First-principles data

When a neutral Te-on-Sb antisite defect (site 2 of 2) in triclinic BiSb2GaTe6 (P1) (30-atom supercell, referenced to the pure elements) is calculated with rVV10, the formation energy E_f is 0.6 eV.
We ran HSE06 on the neutral Al vacancy (site 1 of 3) in tetragonal La2Au3AgAl4 (P-4m2) (30-atom supercell, referenced to the pure elements) (remark: doubtful: it includes the strain energy of another functional's geometry) and found that its formation energy E_f is 2.2 eV.
We ran r2SCAN+rVV10 on a neutral Ge self-interstitial in trigonal Na2BeGeAs2 (P3m1) (54-atom supercell, referenced to the pure elements) (remark: doubtful: it includes the strain energy of another functional's geometry) and found that its formation energy E_f is 2.7 eV.
When a neutral Mg self-interstitial in orthorhombic Mg2RhIn3 (Pmma) (24-atom supercell, referenced to the pure elements) is calculated with WC (remark: doubtful: it includes the strain energy of another functional's geometry), the formation energy E_f is 1.4 eV.